First-principles data

## tetragonal ordered Hf0.5Ti0.5Zn [P4/mmm, no. 123], Ti-site Nb, on 1 of 8 sublattice sites
r2SCAN+SOC results
remark: doubtful: it includes the strain energy of another functional's geometry
substitution energy: 0.6 eV

## monoclinic Cd3Pb3S4Se2 [Cm, no. 8], Cd-site In (next to 4 S), on 1 of 9 sublattice sites
WC results
remark: doubtful: it includes the strain energy of another functional's geometry
substitution energy: 0.5 eV

## orthorhombic ZnSiO3 [Ibam, no. 72], O-site Se (site 1 of 3), on 1 of 24 sublattice sites
r2SCAN+D4 results
substitution energy: 3.4 eV

## monoclinic Al2Ag2STe3 [C2, no. 5], S-site As, on 1 of 4 sublattice sites
GGA-PBEsol results
substitution energy: 1.8 eV

## cubic K2RbP [Fm-3m, no. 225], P-site Bi, on 1 of 8 sublattice sites
GGA-PBEsol results
substitution energy: -0.6 eV

## PtNi3CuAl3 [P4mm], Pd substituting for Pt, 1 in 4
PET-OMat-S (machine-learned potential) results
substitution energy: 0.1 eV

## tetragonal In8PdY2 [P4/mmm, no. 123], In-site Ga (site 1 of 3), on 1 of 24 sublattice sites
PET-OMat-S (machine-learned potential) results
substitution energy: 0.0 eV

## orthorhombic Fe3O4 [Amm2, no. 38], Fe-site Zr (site 1 of 2), on 1 of 18 sublattice sites
vdW-DF2 results
remark: doubtful: it includes the strain energy of another functional's geometry
substitution energy: -6.4 eV

## orthorhombic Pt3MgO6 [Cmmm, no. 65], Mg-site Be, on 1 of 4 sublattice sites
HSE06 results
substitution energy: 2.1 eV

## orthorhombic RhTaP [Pnma, no. 62], P-site As, on 1 of 8 sublattice sites
r²SCAN results
substitution energy: 1.0 eV

## hexagonal W3Se2Te4 [P-6m2, no. 187], Se-site I, on 1 of 8 sublattice sites
MACE-MPA-0 (machine-learned potential) results
remark: doubtful: it includes the strain energy of another functional's geometry
substitution energy: 1.0 eV

## monoclinic Fe2MgO4 [P2/m, no. 10], Fe-site Cd, on 1 of 8 sublattice sites
WC results
remark: doubtful: it includes the strain energy of another functional's geometry
substitution energy: 1.9 eV

## CdHg2Zn2Te5 [P1], Sn substituting for Zn (site 2 of 2), 1 in 6
r2SCAN+D3(BJ)-ATM results
substitution energy: 1.2 eV

## trigonal Zr2Hf3S8Te2 [P-3m1, no. 164], S-site P (site 1 of 4), on 1 of 32 sublattice sites
rVV10 results
substitution energy: 1.8 eV

## tetragonal W2LaSi2C [P4/mmm, no. 123], Si-site Bi, on 1 of 8 sublattice sites
LDA results
remark: doubtful: it includes the strain energy of another functional's geometry
substitution energy: 2.3 eV

## monoclinic GaIn6PAs6 [Cm, no. 8], As-site Si (site 2 of 6), on 1 of 18 sublattice sites
LDA results
remark: doubtful: it includes the strain energy of another functional's geometry
substitution energy: 1.4 eV